Computed values

rev-vdW-DF2 predicts that the dissociation of adsorbed Co(CO)3(NO) into adsorbed Co(CO)3 and NO on Si-terminated CoSi2(111) with 5.4 preadsorbed I atoms per nm² (lateral cell area: 1.12 nm²) (remark: this method missed its lab check on clean surfaces' barriers; only an estimate, as no saddle converged) has a forward barrier E_a,fwd, referenced to the adsorbed reactant of 1.21 eV and a transition-state energy relative to the gas-phase reactant of 0.91 eV.
r2SCAN gives Ba on Hf's site next to interstitial H in monoclinic HfO2 (P21/c) (net spin 0 μB at charge +1 and 1 μB at charge 0) (remark: one charge is never the lowest (negative U); from an extrapolated curve; such values missed their lab check) an E(q = +1, R_eq of q = 0) − E(q = +1, R_eq of q = +1) of 4.05 eV and a S (q = +1, from the q = 0 geometry) of 99.
ωB97M-V/C-PCM//B3LYP-D4 predicts that aqueous-phase rupture of the Si–O linkage in Si(OH)F2-OSiH3, a cluster mimicking SiO2, by a pair of HF molecules (with 3 extra water molecules treated explicitly, 1 mol L⁻¹ preassembled etchant, via an associative pathway) (remark: this method missed its lab check) has a Gibbs free energy of the reactant complex relative to the separated reactants at 25 °C of 30.6 kJ/mol.
PW6B95-D3(BJ)//ωB97X-D3(BJ) gives the reactant complex of the gas-phase reaction Hf(CH3O)3Cp + SiH(OSiH3)3 → HfH(CH3O)2Cp + Si(OCH3)(OSiH3)3 (singlet; second reactant: a molecular model of a hydride; surface modeled: silica) (remark: not checked against measurements) an enthalpy relative to the separated reactants at 298 K of -64.8 kJ/mol.